{"formula": "one Se atom on free-standing monolayer 1H-MoS2 with two S vacancies, one in each face and as close as they can be", "xc": "r2SCAN+rVV10", "remark": "r2SCAN+rVV10 missed the one such barrier measured; bonds of the sheet break open", "transition-state energy for permeation relative to the free atom [eV]": -1.53, "ETS for crossing the sheet vs an adatom on the pristine sheet [eV]": -0.02}
{"formula": "beta-Ga2O3", "sg": "C2/m", "case": "C on O's site next to Ca on Ga's site, charge 0, spin 1/2, on the O site with 3 Ga at a mean 1.91 Å and the Ga site with 6 O at a mean 2.00 Å, about C1 symmetry, nucleus: C with 1 O at 1.42 Å, 2 Ga at 1.95 to 2.06 Å and 1 Ca at 2.58 Å, part of the defect and with the most spin", "xc": "r2SCAN on HSE06 geometries", "local spin population from Voronoi analysis [electrons]": 0.715}
{"formula": "ZrO2 in the tetragonal P42/nmc phase with 3.12% barium and 6.25% niobium substitution on the cation sublattice", "case": "stress-free, one quasi-random Zr29Nb2BaO64 cell", "xc": "DFT-LDA", "remark": "the same calculation in r2SCAN+rVV10 missed its lab check", "energy difference from the polar Pca2_1 phase, E − E(Pca2_1) [meV per formula unit]": -4.6}
{"formula": "polar Pca2₁ phase of Hf0.5Zr0.5O2 with 9.38 cat.% Y and 9.38 cat.% V", "case": "stress-free, one quasi-random Hf13Zr13Y3V3O64 cell", "xc": "r2SCAN meta-GGA", "remark": "the polar phase is strongly distorted", "mean static dielectric constant at fixed strain": 31.9, "long-axis (a) static dielectric constant, strain-clamped": 23.9, "constant-strain static dielectric constant, b-axis component": 33.4, "static dielectric tensor component ε33 at fixed strain, with 3 along the polar axis c": 38.4}
{"formula": "a-HfO2 (6.7 OH/nm²)", "case": "I atom (bonded to Si, and to Hf of the surface; accepting an H bond from O) of intact adsorbed SiI4, coverage 0.84 per nm²", "xc": "r2SCAN ΔSCF on r2SCAN+rVV10 geometries", "remark": "not checked against measurements; one small patch, and a learned potential made the glass; at best metastable, as a reacted form is lower", "I 3d5/2 core-electron binding energy shift (ΔCEBE) relative to I bound to Si in an isolated SiI4 molecule [eV]": -3.18, "initial-state term of ΔEB(I 3d5/2) relative to I attached to Si in SiI4 gas [eV]": -2.00, "electronic relaxation part of the iodine 3d5/2 XPS shift, referenced to I attached to Si in SiI4 vapour [eV]": -1.18}
{"formula": "hydroxylated hexagonal La2O3(0001), with 10.0 OH per nm²", "case": "F atom (bonded to C; one of 6 alike) of intact adsorbed hexafluoroacetylacetone (enol), coverage 0.83 per nm²", "xc": "r2SCAN ΔSCF on r2SCAN+rVV10 geometries", "remark": "not checked against measurements; one of several forms of this termination; the surface is metastable, as it has a lower form; a bond of the surface opens", "initial-state part of the F 1s shift (relative to F bonded to C in gaseous Hhfac, a mean over 6 such atoms) [eV]": -1.57}
{"formula": "amorphous multicomponent oxide with In, Ga and Zn cations in a mole ratio of 2:1:1", "case": "In atom (neighbours O at 2.10, 2.19, 2.20, 2.21 and 2.28 Å; H at 2.01 Å; nearest metal Zn at 3.17 Å; 2.01 Å from the defect) at an O vacancy holding one H (charge 0; as H on metal; the missing O was bonded to 3 In and 1 Zn; nearest metals In at 2.0 Å, In at 2.1 Å, In at 2.4 Å, Zn at 2.5 Å and Zn at 3.5 Å)", "xc": "r2SCAN meta-GGA", "remark": "a learned potential made the glass; it may ionize in a larger cell; this form is never the stable one in HSE06", "integrated s spin density within the atom's PAW sphere [electrons]": 0.021, "spin-up minus spin-down p occupancy of the atom's PAW sphere [electrons]": 0.018, "l = 2 spin population in the atom's PAW augmentation sphere [electrons]": 0.008}
{"formula": "substitutional S on one Se site with an adjacent Se vacancy on the opposite side of free-standing monolayer 2H-WSe2", "xc": "HSE06 hybrid DFT", "remark": "a lower bound, as the guest's own compounds aren't counted; not checked against measurements", "uncharged-defect formation energy (W-rich, μ_S from bulk α-S) [eV]": 0.49, "uncharged-defect formation energy (Se-rich, μ_S from bulk α-S) [eV]": 2.44}
{"formula": "aqueous-phase scission of the scandium–oxygen bond in ScF2(H2O)-OSc(OH)2(H2O) (a molecular model for Sc2O3) by HF", "case": "3 further explicit waters, etchant at 1 mol/L, a path on which the metal first binds the new group", "xc": "ωB97M-V/C-PCM//B3LYP-D4", "remark": "this method missed its lab check; includes the metal's uptake of water; the metal may hold too few waters; forms with a further bridge, which can be much lower, were left out", "complexation free energy at 25 °C (reactant complex minus separated reactants) [kJ mol⁻¹]": -120.7, "free energy of the Sc–F bond-forming transition state TS1 relative to the isolated reactants at 25 °C [kJ mol⁻¹]": -105.3, "Gibbs free energy of the intermediate (bond intact, new non-water ligand on the metal) relative to the separated reactants at 25 °C [kJ mol⁻¹]": -168.9, "Gibbs free energy of TS2 (Sc–O bond cleavage) relative to the separated reactants at 25 °C [kJ mol⁻¹]": -119.6, "Gibbs energy ΔG of the post-reactive complex relative to the reactants at infinite separation (25 °C) [kJ mol⁻¹]": -139.9}
{"formula": "amorphous multicomponent oxide with In, Ga and Zn cations in a mole ratio of 2:3:1", "case": "O atom (neighbours Ga at 1.86 Å (which has 4 O), In at 2.12 Å (6 O), In at 2.30 Å (6 O), Zn at 2.39 Å (5 O)), defect-free, quenched sample 4, 1 eV broadening, energy scale calibrated to ZnO's measured peak", "xc": "r2SCAN with a full core hole", "remark": "such values missed their lab check; a learned potential made the glass", "O K-edge XANES onset energy at σ = 0.25 Mb [eV]": 531.98, "centre of gravity of the oxygen K-edge X-ray absorption spectrum over 528–548 eV [eV]": 538.31, "E_peak (O K-edge XAS, peak 1 of 4) [eV]": 533.4, "energy of the 2nd of 4 peaks in the O K-edge XANES [eV]": 535.5, "O K-edge XANES peak position (peak 3 of 4) [eV]": 538.0, "photon energy of the 4th of 4 absorption maxima at the oxygen K edge [eV]": 543.8}
{"formula": "thermal ALD of NiSi on Ni/Si-terminated NiSi(010) (axes b < a < c) from Ni(iPr-amd)2, then SiHCl3, then H2", "case": "doses: 10 Pa for 2 s then 100 Pa for 10 s then 100 Pa for 10 s, with 5 s purges, iPr-amd: N,N'-diisopropylacetamidinate", "xc": "a mean-field microkinetic model on rev-vdW-DF2 (worse than guessing on published processes)", "remark": "this model missed its lab check; growth from the precursor alone may be false; the precursor already loosens a ligand as it lands; the model has no sink for the precursor's carbon, so any that stays limits growth; some by-products' volatility is assumed; saturation is unsure, as dense layers rebuild the surface; self-limited growth, off the film's composition", "net Ni GPC at 400 °C [atoms/nm²]": 0.96, "net Si GPC at 400 °C [atoms/nm²]": 0.40}
{"formula": "O transfer to the surface (WO2Cl2* → WOCl2* + O*) on the Si-terminated (112) slab of tetragonal WSi2 with a preadsorbed W layer of 18.5 atoms nm⁻²", "case": "1.24 nm² cell", "xc": "harmonic transition-state theory on r2SCAN+rVV10//rev-vdW-DF2", "remark": "the same calculation in rev-vdW-DF2 missed its lab check on clean surfaces' barriers; the barrier may be too high, as the path starts above the reactants' lowest state; the surface itself rearranges; the layer is metastable; only an estimate, as no saddle converged; may be too fast, as any rise to the separated fragments isn't counted; further bonds break past the saddle", "reactive sticking coefficient at 300 °C (log10)": 0.0}
{"formula": "HfO2 (Pbcn, SG 60) with scandium at 6.25% of cation sites, charge neutrality being kept by oxygen vacancies at 1.56% of oxygen sites", "case": "clamped to the polar phase's (111) plane at +3% biaxial strain, in its own lowest orientation, one quasi-random Hf30Sc2O63 cell", "xc": "r2SCAN+rVV10", "remark": "not checked against measurements", "shortest pseudocubic lattice parameter [Å]": 5.014, "bpc (apc ≤ bpc ≤ cpc) [Å]": 5.191, "long-axis lattice parameter of the pseudocubic cell [Å]": 5.521}
{"formula": "Si(100)-(2×1), with one F on each dimer atom", "case": "etch step (*Si)2(*SiF)SiF → the surface without it + SiF2(g) (SiF2 leaving, with its neighbour's F; doped with P; P in place of a subsurface Si, two bonds from the site), 1.18 nm² cell", "xc": "HSE06-D3(BJ)//r2SCAN+rVV10", "remark": "for the first to leave a perfect terrace; for very heavy doping, and the dopant's effect is uncertain by about 0.1 eV; its electronic state is in doubt; its k-points omit Γ, so the gap may be too wide", "calculated electronic gap of the thin product slab (surface states included, no gas-phase products present) [eV]": 0.43, "vacuum-referenced energy of the slab's highest occupied state after reaction and desorption of any volatile product [eV]": -5.98, "slab LUMO energy vs. vacuum after reaction, with any gas-phase product removed [eV]": -5.55}
{"formula": "HfF4(-111)", "case": "reaction Hf* + 4 F* → Hf vacancy + HfF4(g) at a top Hf atom (originally bonded to 6 F), 1.78 nm² cell", "xc": "rev-vdW-DF2//r2SCAN+rVV10", "remark": "not checked against measurements", "E_des of the etch product [eV]": 2.35}
{"formula": "pristine TiN (100) facet", "case": "C atom (in C2H5; bonded to 2 H and C, and to Ti of the surface) of the adsorbed product of the step ZnEt2 → ZnEt* + Et*, coverage 0.86 per nm²", "xc": "r2SCAN ΔSCF on r2SCAN+rVV10 geometries", "remark": "not checked against measurements; the product may have lower forms", "ΔBE (C 1s, adsorbate-free surface WF added) vs. C bonded to 3 H and C in DEZn gas [eV]": -4.42, "initial-state part of the C 1s shift (relative to C bonded to 3 H and C in gaseous ZnEt2, after adding the adsorbate-free surface's work function) [eV]": -1.50, "final-state (screening) part of the C 1s shift (relative to C bonded to 3 H and C in gaseous ZnEt2, after adding the adsorbate-free surface's work function) [eV]": -2.92}